{"formula": "BaIr₂B₂", "sg": "No. 139", "case": "relaxed using the r2SCAN functional", "xc": "DFT-PBEsol", "ballistic conductance per unit area across the (001) plane [×10¹⁵ S/m²]": 0.213, "ballistic conductance per unit area across the (100) plane [×10¹⁵ S/m²]": 0.301, "ballistic conductance per unit area across the (110) plane [×10¹⁵ S/m²]": 0.319, "ballistic conductance per unit area across the (101) plane [×10¹⁵ S/m²]": 0.296, "ballistic conductance per unit area across the (111) plane [×10¹⁵ S/m²]": 0.315}
{"formula": "cubic CsHgCl₃", "sg": "No. 221", "case": "relaxed using the r2SCAN functional", "xc": "r2SCAN + SOC", "remark": "without dispersion, so weakly bound layers or chains may lie too far apart; its Fermi surface is small, so slight doping could change this greatly; it has a gap, or nearly one, in some functional, so may be no metal", "ballistic conductance per unit area across the (001) plane [×10¹⁵ S/m²]": 0.0122, "ballistic conductance per unit area across the (110) plane [×10¹⁵ S/m²]": 0.0134, "ballistic conductance per unit area across the (111) plane [×10¹⁵ S/m²]": 0.0135}
{"formula": "Pt2Si", "sg": "I4/mmm", "xc": "DFT-r2SCAN", "remark": "not checked against measurements", "ballistic conductance per unit area across the (001) plane [×10¹⁵ S/m²]": 0.988, "ballistic conductance per unit area across the (100) plane [×10¹⁵ S/m²]": 0.499, "ballistic conductance per unit area across the (110) plane [×10¹⁵ S/m²]": 0.544, "ballistic conductance per unit area across the (101) plane [×10¹⁵ S/m²]": 0.699, "ballistic conductance per unit area across the (111) plane [×10¹⁵ S/m²]": 0.629, "mean ballistic G/A, averaged over all planes [×10¹⁵ S/m²]": 0.693}
{"formula": "CaIn₂", "sg": "No. 194", "case": "relaxed using the r2SCAN functional", "xc": "DFT-r2SCAN", "ballistic conductance per unit area across the (0001) plane [×10¹⁵ S/m²]": 0.0671, "ballistic conductance per unit area across the (101̄0) plane [×10¹⁵ S/m²]": 0.112, "ballistic conductance per unit area across the (112̄0) plane [×10¹⁵ S/m²]": 0.113, "ballistic conductance per unit area across the (101̄1) plane [×10¹⁵ S/m²]": 0.105}
{"formula": "CaCu5-type YCu₅", "sg": "No. 191", "case": "relaxed using the r2SCAN functional", "xc": "DFT-PBEsol", "ballistic conductance per unit area across the (0001) plane [×10¹⁵ S/m²]": 0.973, "ballistic conductance per unit area across the (101̄0) plane [×10¹⁵ S/m²]": 0.601, "ballistic conductance per unit area across the (112̄0) plane [×10¹⁵ S/m²]": 0.632, "ballistic conductance per unit area across the (101̄1) plane [×10¹⁵ S/m²]": 0.885}
{"formula": "D019 Ni₃Sn", "xc": "DFT-HSE06", "remark": "not checked against measurements; this method has a lower state, which isn't used", "ballistic conductance per unit area across the (0001) plane [×10¹⁵ S/m²]": 0.855, "ballistic conductance per unit area across the (101̄0) plane [×10¹⁵ S/m²]": 0.474, "ballistic conductance per unit area across the (112̄0) plane [×10¹⁵ S/m²]": 0.495, "ballistic conductance per unit area across the (101̄1) plane [×10¹⁵ S/m²]": 0.692, "mean ballistic G/A, averaged over all planes [×10¹⁵ S/m²]": 0.614}
{"formula": "YMgPd", "sg": "No. 189", "case": "relaxed using the r2SCAN functional", "xc": "LAK", "ballistic conductance per unit area across the (0001) plane [×10¹⁵ S/m²]": 0.587, "ballistic conductance per unit area across the (101̄0) plane [×10¹⁵ S/m²]": 0.329, "ballistic conductance per unit area across the (112̄0) plane [×10¹⁵ S/m²]": 0.327, "ballistic conductance per unit area across the (101̄1) plane [×10¹⁵ S/m²]": 0.552}
{"formula": "CsCl-type IrGa", "sg": "Pm-3m", "case": "r2SCAN structure", "xc": "DFT-PBEsol", "ballistic conductance per unit area across the (001) plane [×10¹⁵ S/m²]": 0.445, "ballistic conductance per unit area across the (110) plane [×10¹⁵ S/m²]": 0.419, "ballistic conductance per unit area across the (111) plane [×10¹⁵ S/m²]": 0.422}
{"formula": "CoAs2", "sg": "Pnnm", "case": "r2SCAN structure, axes c < a < b", "xc": "r2SCAN + SOC", "ballistic conductance per unit area across the (001) plane [×10¹⁵ S/m²]": 0.522, "ballistic conductance per unit area across the (100) plane [×10¹⁵ S/m²]": 0.208, "ballistic conductance per unit area across the (010) plane [×10¹⁵ S/m²]": 0.219, "ballistic conductance per unit area across the (110) plane [×10¹⁵ S/m²]": 0.210, "ballistic conductance per unit area across the (101) plane [×10¹⁵ S/m²]": 0.453, "ballistic conductance per unit area across the (011) plane [×10¹⁵ S/m²]": 0.462}
{"formula": "SrZn₅", "sg": "No. 191", "case": "relaxed using the r2SCAN functional", "xc": "r2SCAN + SOC", "ballistic conductance per unit area across the (0001) plane [×10¹⁵ S/m²]": 0.587, "ballistic conductance per unit area across the (101̄0) plane [×10¹⁵ S/m²]": 0.535, "ballistic conductance per unit area across the (112̄0) plane [×10¹⁵ S/m²]": 0.562, "ballistic conductance per unit area across the (101̄1) plane [×10¹⁵ S/m²]": 0.642}
{"formula": "Mo₃CoB₃", "sg": "No. 63", "case": "structure optimized with r2SCAN, axes chosen so that c > b > a", "xc": "DFT-r2SCAN", "ballistic conductance per unit area across the (111) plane [×10¹⁵ S/m²]": 0.499}
{"formula": "NbVP", "sg": "No. 62", "case": "structure optimized with r2SCAN, axes chosen so that c > a > b", "xc": "DFT-HSE06", "ballistic conductance per unit area across the (001) plane [×10¹⁵ S/m²]": 0.575, "ballistic conductance per unit area across the (100) plane [×10¹⁵ S/m²]": 0.704, "ballistic conductance per unit area across the (010) plane [×10¹⁵ S/m²]": 0.621, "ballistic conductance per unit area across the (110) plane [×10¹⁵ S/m²]": 0.638, "ballistic conductance per unit area across the (101) plane [×10¹⁵ S/m²]": 0.652, "ballistic conductance per unit area across the (011) plane [×10¹⁵ S/m²]": 0.614}
{"formula": "Ca₂MgPd₂", "sg": "No. 71", "xc": "RPBE", "remark": "not checked against measurements", "ballistic conductance per unit area across the (001) plane [×10¹⁵ S/m²]": 0.414, "ballistic conductance per unit area across the (100) plane [×10¹⁵ S/m²]": 0.510, "ballistic conductance per unit area across the (010) plane [×10¹⁵ S/m²]": 0.505, "ballistic conductance per unit area across the (110) plane [×10¹⁵ S/m²]": 0.526, "ballistic conductance per unit area across the (101) plane [×10¹⁵ S/m²]": 0.524, "ballistic conductance per unit area across the (011) plane [×10¹⁵ S/m²]": 0.499}
{"formula": "β′-TaRu", "case": "relaxed using the r2SCAN functional", "xc": "DFT-HSE06", "remark": "the lattice has imaginary phonons at 295 K in one or more functionals", "ballistic conductance per unit area across the (001) plane [×10¹⁵ S/m²]": 1.32, "ballistic conductance per unit area across the (100) plane [×10¹⁵ S/m²]": 0.979, "ballistic conductance per unit area across the (110) plane [×10¹⁵ S/m²]": 1.00, "ballistic conductance per unit area across the (101) plane [×10¹⁵ S/m²]": 1.23, "ballistic conductance per unit area across the (111) plane [×10¹⁵ S/m²]": 1.19}
{"formula": "SrAuCd", "sg": "No. 62", "case": "structure optimized with r2SCAN, axes chosen so that c > a > b", "xc": "DFT-r2SCAN", "ballistic conductance per unit area across the (001) plane [×10¹⁵ S/m²]": 0.359, "ballistic conductance per unit area across the (100) plane [×10¹⁵ S/m²]": 0.349, "ballistic conductance per unit area across the (010) plane [×10¹⁵ S/m²]": 0.438, "ballistic conductance per unit area across the (110) plane [×10¹⁵ S/m²]": 0.451, "ballistic conductance per unit area across the (101) plane [×10¹⁵ S/m²]": 0.354, "ballistic conductance per unit area across the (011) plane [×10¹⁵ S/m²]": 0.438}
{"formula": "Rh5Ge3", "sg": "Pbam", "case": "r2SCAN structure, axes c < a < b", "xc": "DFT-r2SCAN", "ballistic conductance per unit area across the (001) plane [×10¹⁵ S/m²]": 0.430, "ballistic conductance per unit area across the (100) plane [×10¹⁵ S/m²]": 0.394, "ballistic conductance per unit area across the (010) plane [×10¹⁵ S/m²]": 0.300, "ballistic conductance per unit area across the (110) plane [×10¹⁵ S/m²]": 0.372, "ballistic conductance per unit area across the (101) plane [×10¹⁵ S/m²]": 0.420, "ballistic conductance per unit area across the (011) plane [×10¹⁵ S/m²]": 0.421}